Calculated properties

compound; space group; system; method; result
hexagonal LaNi2Ir3(10-10); P6/mmm; non-spin-polarized; GGA-PBEsol; surface energy 2.36 J/m²
tetragonal BaHfN2; P4/nmm; neutral missing N atom (V_{N}); r²SCAN; change of the net moment by a vacancy 0.00 μB
trigonal Ta3Pt3WSe6S8; P-3; -; r²SCAN; volume 22.4 Å³ per atom
tetragonal Ca3Pt2; P4/mbm; -; GGA-PBEsol; net magnetic moment 0.00 μB per atom
tetragonal IrCu3; P4/nmm; -; r²SCAN; "shear modulus 85 GPa; Young's modulus 223 GPa"
HfTi2ZnGa6Al2; P4/mmm; -; r²SCAN; volume 15.6 Å³ per atom
tetragonal Sr3Zr2O7; I4/mmm; -; r²SCAN; bulk modulus 140 GPa
tetragonal Sr2ZnIrO6; I4/m; -; r²SCAN+rVV10; "largest atomic moment 1.13 μB; magnetisation 0.00 T; lead of parallel spins over the best other order -53 meV per magnetic atom"
trigonal In3Te2; P-3m1; -; r²SCAN+rVV10; "density 6.31 g/cm³; energy above competing phases 129 meV/atom; cohesive energy 2.81 eV/atom; states at Fermi level 0.43 per eV per atom"
NbMo2C2O2; P-3m1; (0001) surface; r²SCAN; surface energy 0.05 J/m²
orthorhombic Li12Mg5Zn4S15(101); Imm2; -; r²SCAN; surface energy 0.61 J/m²
monoclinic MgZn3O4(31-3); Cm; -; r²SCAN; surface energy 1.26 J/m²
orthorhombic Ni5Ga2C; Cmm2; -; r²SCAN; formation energy -0.16 eV per atom
HfNiPb; F-43m; -; r²SCAN; net magnetic moment 0.00 μB per atom
hexagonal Ni3GaSb; P-6m2; C in an interstitial position (C_{i}); r²SCAN; "binding energy of one added C atom -2.20 eV; volume that one added C atom takes up 14.5 Å³; change of the cell's net moment with one C atom added 0.00 μB"
monoclinic SrPr11MgBr35; Pm; -; r²SCAN+rVV10; formation energy -2.12 eV per atom